Calculated properties

[r²SCAN+rVV10] InMe3 adsorbed on bare WC(0001), ending in W, coverage 1.14 per nm², reacted: split into InCH3 (on W) and 2 × CH3 (on W), 2 In-C bonds opened: length of the shortest adsorbate-to-surface In-W bond = 2.64 Å, length of the shortest adsorbate-to-surface C-W bond = 2.32 Å, length of the shortest adsorbate-to-surface H-W bond = 2.17 Å